1. ZrHfCa2O6 [Fm-3m]: LAK heat of formation -3.52 eV per atom
2. 3R-CaSi2 [R-3m], +1.2% biaxial strain in the (0001) plane: DFT-PBE minimum optical phonon frequency ω_min at the Γ point (imaginary modes negative) 164.4 1/cm
3. KNaH4N2 [Pm]: AM05 (remark: doubtful) directionally averaged hole effective mass (harmonic mean) 1.194 m_0
4. NiCoVSi6 [I4mm]: DFT-PBE volume 13.7 Å³/atom
5. ordered W0.75Mo0.25O3 [P4], -2.4% (100) biaxial strain: DFT-PBEsol E_strain 11.15 meV atom⁻¹, direction-averaged in-plane stress σip (positive for tension) -5.612 GPa
6. AlGa3In4N8 [P3m1], -1.5% (11-20) biaxial strain: MACE-MPA-0 (machine-learned potential) volume 13.5 Å³/atom
7. CdI2-type magnesium dichloride: GW (G₀W₀@PBE) calculated minimum vertical band gap 8.217 eV [expt.: MgCl2 (R-3m): band gap = 9.2 eV]
8. B1 rubidium bromide: DFT-r2SCAN total (electronic + ionic) dielectric constant 4.8 [expt.: static permittivity = 5 (at 2 MHz)]
9. Pb2SnSi3Ge6 [P31m], -0.8% (0001) biaxial strain: HSE03 calculated bandgap energy 0.00 eV
10. Zr11MgSi8 [P4/m]: optB88-vdW calculated bandgap energy 0.00 eV
11. HfSi3C4 [P3m1]: MACE-MPA-0 (machine-learned potential) (remark: without LO-TO splitting) maximum zone-center phonon frequency (no LO-TO splitting) 779 1/cm
12. GaAl2PAs2 [P3m1]: DFT-PBEsol volume 22.0 Å³/atom